First-principles data

GaN (P63mc), recoiling Ga atom, wurtzite structure, bonded to 4 N, 192-atom cell at 0 K, kicked about 3° off [11-20], 33° from pointing at a bonded neighbour, on a line that passes 0.2 Å from the Ga atom 3.2 Å ahead by r2SCAN molecular dynamics → greatest distance of the primary recoil atom from its original site for an initial kinetic energy of 11.9 eV 1.51 angstrom, greatest distance of the primary recoil atom from its original site for an initial kinetic energy of 14.3 eV 1.62 angstrom, greatest distance of the primary recoil atom from its original site for an initial kinetic energy of 17.2 eV 1.73 angstrom, greatest distance of the primary recoil atom from its original site for an initial kinetic energy of 20.6 eV 1.82 angstrom, greatest distance of the primary recoil atom from its original site for an initial kinetic energy of 24.8 eV 1.92 angstrom, greatest distance of the primary recoil atom from its original site for an initial kinetic energy of 29.7 eV 2.01 angstrom
HfO2 (hafnium oxide), O recoil, monoclinic baddeleyite structure, axes a < b < c, β = 99°, bonded to 4 Hf, 192-atom cell at 0 K, kicked about 3° off [100], 61° from pointing at a bonded neighbour, on a line that passes 1.1 Å from the O atom 2.8 Å ahead by r2SCAN molecular dynamics → greatest distance of the primary recoil atom from its original site for an initial kinetic energy of 11.9 eV 1.79 angstrom, greatest distance of the primary recoil atom from its original site for an initial kinetic energy of 14.3 eV 2.49 angstrom, greatest distance of the primary recoil atom from its original site for an initial kinetic energy of 17.2 eV 2.92 angstrom, greatest distance of the primary recoil atom from its original site for an initial kinetic energy of 20.6 eV 3.40 angstrom, greatest distance of the primary recoil atom from its original site for an initial kinetic energy of 24.8 eV 4.12 angstrom, greatest distance of the primary recoil atom from its original site for an initial kinetic energy of 29.7 eV 4.30 angstrom
GaP (F-43m), recoiling P atom, bonded to 4 Ga, 144-atom cell at 0 K, kicked along [0.17 -1 0.01], 48° from pointing at a bonded neighbour, on a line that passes 1.6 Å from the Ga atom 4.2 Å ahead by r2SCAN molecular dynamics → greatest distance of the primary recoil atom from its original site for an initial kinetic energy of 6.91 eV 1.38 angstrom, greatest distance of the primary recoil atom from its original site for an initial kinetic energy of 9.95 eV 2.21 angstrom, greatest distance of the primary recoil atom from its original site for an initial kinetic energy of 11.9 eV 2.70 angstrom, greatest distance of the primary recoil atom from its original site for an initial kinetic energy of 14.3 eV 3.41 angstrom, greatest distance of the primary recoil atom from its original site for an initial kinetic energy of 15.7 eV 3.90 angstrom, greatest distance of the primary recoil atom from its original site for an initial kinetic energy of 17.2 eV 6.53 angstrom
WSe2, recoiling W atom, 2H polytype, bonded to 6 Se, 150-atom cell at 0 K, at r2SCAN+rVV10's lattice, kicked along [0.69 0.31 -1 -0.51], 31° from pointing at a bonded neighbour, on a line that passes 1.3 Å from the Se atom 2.2 Å ahead by r2SCAN molecular dynamics → greatest distance of the primary recoil atom from its original site for an initial kinetic energy of 6.91 eV 0.85 angstrom, greatest distance of the primary recoil atom from its original site for an initial kinetic energy of 11.9 eV 1.81 angstrom, greatest distance of the primary recoil atom from its original site for an initial kinetic energy of 14.3 eV 2.04 angstrom, greatest distance of the primary recoil atom from its original site for an initial kinetic energy of 17.2 eV 2.32 angstrom, greatest distance of the primary recoil atom from its original site for an initial kinetic energy of 20.6 eV 2.77 angstrom, greatest distance of the primary recoil atom from its original site for an initial kinetic energy of 24.8 eV 4.03 angstrom